Simulation summary

- a single Pt adatom on Cu(111) under 3% of biaxial tension: r2SCAN+rVV10 (remark: this method missed its lab check on metal adatoms) E_ads (vs. isolated atom, negative = bound) -4.777 eV